Simulation summary

Crystal & Space group & Functional & Result \\
\hline
IrPtSi4 & I41/amd & r2SCAN & Ir 5d contribution to N(E$_{F}$) in states per eV per Ir atom 0.15; Pt 5d contribution to N(E$_{F}$) in states per eV per Pt atom 0.077; Si 3p contribution to N(E$_{F}$) in states per eV per Si atom 0.16 \\
BiLaCa & I4/mmm & r2SCAN+rVV10 & plasma energy ħω_p 3.49 eV; rms electron group velocity at E$_{F}$ 4.96 ×10⁵ m/s; ρλ 21.2 ×10⁻¹⁶ Ω m²; min. plasma freq. 0.85 eV; ħω_p (max) 4.23 eV; ρλ product along the best axis 14.5 ×10⁻¹⁶ Ω m² \\
In$_{2}$CdSrCl$_{6}$ & P4mm & r2SCAN+rVV10 & Cl 3p-band center vs. VBM (occupied states) -1.90 eV \\
Bi(SeO3)Cl & Pnma & r2SCAN shifted to the HSE06 gap & direct absorption onset at α = 1 μm⁻¹ 5.13 eV; computed absorption edge offset above E$_{g}$ 0.17 eV; direct absorption onset at α = 10 μm⁻¹ 5.20 eV; α$_{dir}$(589 nm) 0.00 per μm; η$_{max}$ of an ideal 0.5 μm thick solar cell (direct transitions only) 0.0 % \\